Computed values

r2SCAN+rVV10 predicts that ReHg3Mg8Te12 (P1) has a volume of 33.6 Å³/atom.
r2SCAN+rVV10 predicts that BiCuS2 (Pnma) has a calculated band gap of 0.72 eV. As measured, it has a band gap of 1.65 eV.
r2SCAN predicts that the (100) surface of Cu2CdSnSe2S2 (C2) has an ionization energy of 5.06 eV.
r2SCAN gives Th2YN2 (P-3m1) a shear modulus of 52 GPa and a Young's modulus of 132 GPa.